Sc-Zr-Cu-Ga compound ScZrCu4Ga2 (space group P-6m2, hexagonal)
functional: r2SCAN
interband part of Im ε(ω) at a photon energy of 0.5 eV: 27
interband part of Im ε(ω) at a photon energy of 0.75 eV: 34
interband part of Im ε(ω) at a photon energy of 1 eV: 20
interband part of Im ε(ω) at a photon energy of 1.25 eV: 16
interband part of Im ε(ω) at a photon energy of 1.5 eV: 18
interband part of Im ε(ω) at a photon energy of 2 eV: 17

Cs6SI2Cl2 (space group C2/m, monoclinic)
functional: r2SCAN+rVV10
Bader partial charge averaged over Cs sites: 0.81 e
Bader partial charge averaged over S sites: -1.49 e
Bader partial charge averaged over I sites: -0.83 e
Bader partial charge averaged over Cl sites: -0.86 e

La7BiS5 (space group Cmcm)
functional: r2SCAN+rVV10
E_f: -2.07 eV per atom

V-Ru-Rh compound VRuRh6 (space group P4/mmm, tetragonal)
functional: r2SCAN
Vzz at the V nucleus: -0.63 ×10²¹ V/m²
EFG asymmetry (V): 0.00
absolute value of the nuclear quadrupole coupling constant of vanadium: 0.790 MHz
highest nuclear quadrupole resonance frequency of vanadium: 0.169 MHz
Vzz at the Ru nucleus: 1.01 ×10²¹ V/m²
EFG asymmetry (Ru): 0.00

BiSnS2Cl (space group C2/m)
functional: r2SCAN+rVV10
volume per atom: 26.6 Å^3/atom

strontium scandium plutonium oxide (SrScPuO6) (space group P-31c, trigonal)
functional: r2SCAN+U
net magnetization: 0.11 Bohr magnetons per atom

zirconium gold carbide (Zr3AuC) (space group Cmcm, orthorhombic)
functional: r2SCAN
free-carrier plasma frequency: 2.93 eV
root-mean-square Fermi velocity: 3.26 ×10⁵ m/s
product of electrical resistivity ρ and carrier mean free path λ: 19.4 ×10⁻¹⁶ Ω m²
plasma frequency along the direction where it is lowest: 2.38 eV
ωp,max: 3.30 eV
ρλ along the most favorable axis: 16.2 ×10⁻¹⁶ Ω m²

strontium magnesium indium silicide (SrMg2InSi) (space group I4mm, tetragonal)
functional: r2SCAN
absorption cross section per unit volume of a small sphere in water from 400 to 700 nm: 15 μm²/μm³
absorption cross section per unit volume of a small sphere in water from 700 to 1350 nm: 7.4 μm²/μm³

Ta-Ru-Pt-Cu compound TaRuPtCu (space group F-43m, cubic)
functional: r2SCAN
interband part of Im ε(ω) at a photon energy of 0.5 eV: 49
interband part of Im ε(ω) at a photon energy of 0.75 eV: 43
interband part of Im ε(ω) at a photon energy of 1 eV: 42
interband part of Im ε(ω) at a photon energy of 1.25 eV: 39
interband part of Im ε(ω) at a photon energy of 1.5 eV: 41
interband part of Im ε(ω) at a photon energy of 2 eV: 21

Pt-Ag compound Pt3Ag5 (space group C2/m, monoclinic)
functional: r2SCAN
interband part of Im ε(ω) at a photon energy of 0.5 eV: 109
interband part of Im ε(ω) at a photon energy of 0.75 eV: 58
interband part of Im ε(ω) at a photon energy of 1 eV: 41
interband part of Im ε(ω) at a photon energy of 1.25 eV: 29
interband part of Im ε(ω) at a photon energy of 1.5 eV: 21
interband part of Im ε(ω) at a photon energy of 2 eV: 16

Mn3Sn3Te2O16 (space group Cm)
functional: r2SCAN+U
bulk modulus: 113 GPa

Tm-Ru compound Tm3Ru (space group Pnma, orthorhombic)
functional: r2SCAN
E_f: -0.41 eV per atom

C2H8N10O4 (space group P21/c, monoclinic)
functional: r2SCAN+rVV10 shifted to the HSE06 gap
energy at which direct absorption first reaches 1 per micrometre: 4.85 eV
computed offset of the absorption onset above the band gap: 0.08 eV
energy at which direct absorption first reaches 10 per micrometre: 4.88 eV
α_dir(589 nm): 0.00 per μm
maximum theoretical PV efficiency for a 0.5-micrometer-thick absorber (direct absorption only): 0.0 %

LaMg3Ir2 (space group C2/m)
functional: r2SCAN
product of resistivity and electron mean free path along the least favourable axis: 41.9 ×10⁻¹⁶ Ω m²

SrUO2(SeO3)2 (space group P-1, triclinic)
functional: r2SCAN
elastic stiffness C11: 41.2 GPa
elastic stiffness C12: 19.2 GPa
elastic stiffness C13: 32.2 GPa
elastic stiffness C22: 98.3 GPa
elastic stiffness C23: 19.5 GPa
elastic stiffness C33: 62.8 GPa

scandium tantalum oxide (Sc3TaO7) (space group C2221, orthorhombic)
functional: r2SCAN
average electron effective mass: 2.00 m_e